compound  system  theory  remark  result
bare (001) surface of C54-TiSi$_{2}$  surface Ti atom (bonded to 2 H and 8 Si, and to C of the adsorbate; level with the adsorbate-free surface's top heavy atom) beside intact adsorbed Pt(MeCp)Me3, adsorbed at a surface density of 0.64 × 10¹⁴ per cm²  r²SCAN on r²SCAN+rVV10 geometries  the thin slab distorts; the surface is metastable, as it has a lower form; partly dissociated, with a bond stretched by over 18%; at best metastable, as a reacted form is lower  ground-state Bader charge of Ti 1.34 e; Bader charge on Ti in the core-hole state, including the charge of the hole 0.93 e
anatase (TiO$_{2}$)  N-on-O substitution adjacent to a N-on-O substitution, charge +2, atom: Ti with 4 O at 1.87 to 1.91 Å and 2 N at 1.99 to 2.14 Å, 2.0 Å from the defect  r²SCAN  -  ground-state Bader charge of Ti 2.20 e; Δq$_{Bader}$(Ti) relative to the pristine bulk -0.13 e